Calculated properties

4H-SiC(0001), with one H on each top Si atom, reaction Si-H* + RuCp2 → Si-Ru(C5H5)* + CpH (RuCp2 = bis(cyclopentadienyl)ruthenium), 0.98 nm² cell, gas at 10 Pa
functional: transition-state theory on optB88-vdW//r2SCAN+rVV10
remark: r2SCAN+rVV10 missed its lab check on sticking probabilities; a higher saddle may lie on the way; on the hexagonally stacked one of this polytype's two terraces
Arrhenius activation energy of the surface reaction starting from the adsorbed state at 250 °C: 2.93 eV
log10[k(250 °C)/s⁻¹] for the adsorbed precursor state reacting: -15.3
decadic logarithm of the reverse reaction rate constant, k in s⁻¹, at 250 °C: 8.8
log10 of the reaction probability at 250 °C: -27.3

bare Ir(111), surface Ir atom (bonded to 9 Ir, and to Ga of the adsorbate; level with the adsorbate-free surface's top heavy atom) beside intact adsorbed GaCl3, coverage 0.98 per nm²
functional: PBEsol ΔSCF on r2SCAN+rVV10 geometries
remark: its lab check passed, but had no case like this; at best metastable, as a reacted form is lower
iridium 4f7/2 electron binding energy below the Fermi level after calibration against a single experimental peak: 60.43 eV
Ir 4f7/2 relative binding energy (substrate line set to zero): -0.38 eV

amorphous SiO2 with 4.1 OH per nm², carrying the product of O-H* + Mo(PhEt)2 → O-Mo(PhEt)(PhEt·H)*, reaction Mo(PhEt)(PhEt·H)* + H2 → MoH(PhEt)* + PhEt·H2, 1.45 nm² cell
functional: HSE06-D3(BJ)//r2SCAN+rVV10
remark: not checked against measurements; a lower path may exist; one patch of a glass that a learned potential made; the precursor's own reaction is doubtful; the slab has a lower form
activation barrier from the adsorbed state: 0.89 eV
transition-state energy relative to the separated reactants: 0.79 eV

H interstitial defect in amorphous InGaZnO4, cooling rate = 3 K/ps, average over sites
functional: HISS
remark: a learned potential made the glass; not checked against measurements
lowest barrier for a single proton hop to another O in the +1 charge state: 0.72 eV

single Ru atom on freestanding pristine monolayer NbS2 in the 1H phase, transition state for permeation through the layer
functional: rev-vdW-DF2
absolute out-of-plane displacement from the sheet mid-plane: 0.38 Å
q_Bader(Ru): 0.16 e
Hirshfeld spin moment of Ru: 0.00 μ_B
N↑ − N↓: 0 μ_B
shortest Ru–S distance d_min: 2.30 Å
shortest Ru–Nb distance d_min: 2.38 Å

acetic acid adsorbed on Si0.5Ge0.5(100), with OH on each dimer's Si and H on its Ge, on alternate sides of the row, coverage 0.82 per nm², reacted: 1 of its O on 1 Si, 1 of its C on 1 Ge, inserted into a surface bond, and in the surface 1 Ge-Si bond opened
functional: HSE06-D3//r2SCAN+rVV10
remark: not checked against measurements; one random arrangement of the alloy; other products may be lower
reactive adsorption energy relative to the gas-phase molecule (negative = exothermic): -0.99 eV

amorphous Si3N4 with 4.3 NH2 and 4.3 NH per nm², reaction N-H* + MoCp2H2 → N-MoH2(C5H5)* + CpH (MoCp2H2 = bis(cyclopentadienyl)dihydridomolybdenum), 1.16 nm² cell
functional: r2SCAN+rVV10
remark: not checked against measurements; its edge-sharing tetrahedra may be unusually reactive; one patch of a glass that a learned potential made; the slab has a lower form
reaction energy from the separated reactants to the adsorbed products: 0.56 eV
reaction energy to the fully separated products, referenced to the separated reactants: 1.80 eV
annealed-surface reaction energy, separated reactants to separated products: 1.36 eV
by-product desorption energy: 1.24 eV

otherwise H-terminated Si(001)-(2×1), reaction GeH4(g) → GeH3* + H* (dissociative adsorption) at neighbouring atoms of two dimers in one row (bare Si and bare Si), 2.36 nm² surface cell
functional: rev-vdW-DF2//r2SCAN+rVV10
remark: r2SCAN+rVV10 missed its lab check on barriers; the saddle may be that of another motion
activation energy from the adsorbed state: 0.03 eV
transition-state energy relative to the separated reactants: -0.34 eV
reverse barrier height Eb,rev: 2.25 eV

Cu2O(100) with 5.6 bridging OH per 100 Å² (model for the native oxide on copper), inhibitor layer of trimethoxy(propyl)silane (bound by Si(nPr)(OMe)3 + H* → SiC5H13O2* + CH4O), 1.43 nm² periodic slab, molecular surface concentration 0.7 nm⁻²
functional: r2SCAN+rVV10
remark: this layer may not form
mean Si-O bond length to the surface: 1.62 Å
mean Bader charge summed over the atoms of a molecule's largest adsorbed fragment: 0.80 e
change in the cell's dipole moment from the uninhibited surface (positive if its positive end points outward): 0.31 e Å

beta-gallium oxide (#12), Be_{Ga} center, Wyckoff position 4i, 4-fold coordinated by O, average bond length 1.85 Å
functional: DFT-r2SCAN
closest beryllium–oxygen distance, charge state +1: 1.56 Å
Be off-site displacement, q = +1: 0.41 Å
closest beryllium–oxygen distance, charge state 0: 1.62 Å
Be off-site displacement, q = 0: 0.19 Å
closest beryllium–oxygen distance, charge state -1: 1.64 Å
Be off-site displacement, q = -1: 0.07 Å

free-standing (100) slab of tetragonal (P42/nmc) Hf0.5Zr0.5O2 with 8 cation layers, Miller indices referred to a 3.6 × 3.6 × 5.2 Å cell, alternating Hf and Zr planes, 3 O replaced by NH per 37 Å² cell on each surface
functional: HSE06 on r2SCAN+rVV10 geometries
remark: not checked against measurements
bulk energy of the parent phase with respect to monoclinic P21/c bulk: 124.3 meV per cation

cleavage of Si(CH3)(OC(CF3)(CHC(CF3)(O))) adsorbed on Cu(111) into surface-bound SiOC(CF3)(CHC(CF3)(O)) and CH3 fragments
functional: rev-vdW-DF2
C–Si distance in the transition state, breaking bond: 2.68 Å
abs(ν_imag) at the TS, rigid slab: 163 cm-1
net Bader charge of the adsorbate at the transition state: -0.61 e
ΔE_ZPE‡ for the forward reaction: -0.03 eV

dissociation of adsorbed MoO2(NH)Br2 into adsorbed MoO2(NH)Br and Br on Mo/N-terminated β-Mo2N(001)
functional: harmonic transition-state theory on optB88-vdW//rev-vdW-DF2
remark: the same calculation in rev-vdW-DF2 missed its lab check on barriers; the program warned about an electronic state
300 °C reverse rate constant per site at unit coverages, log10(k/s⁻¹): 1.1

polar Pca2₁ HfO2 containing Al on 6.25% of cation sites together with compensating O-site vacancies on 1.56% of O sites, lattice-matched to the polar phase's (001) plane under +1% biaxial strain, own minimum-energy orientation, cation disorder from a single Hf30Al2O63 SQS
functional: r2SCAN+rVV10
Al effective coordination number: 5.0
d_mean(Al), bond length: 1.903 Å
Hf effective coordination number: 6.5
d_mean(Hf), bond length: 2.125 Å
O effective coordination number: 3.3
d_mean(O), bond length: 2.109 Å

N at the symmetric Σ3 (111)[1-10] tilt GB in body-centered cubic Mo, interstitial solute, areal density 2.91 nm⁻²
functional: DFT-r2SCAN
smallest distance between an nitrogen atom and any molybdenum atom: 2.10 Å
Bader charge qB of the N impurity: -1.50 e
GB expansion along the plane normal, referenced to the clean GB: 0.11 Å

CH3N(CH3)CHC(CH2)O adsorbed at the Ni-terminated (100) face of δ-Ni2Si, with axes b < a < c
functional: optB88-vdW//rev-vdW-DF2
remark: the same calculation in rev-vdW-DF2 missed its lab check
E_form using CH4, H2O, NH3 and H2 gases as references: 4.14 eV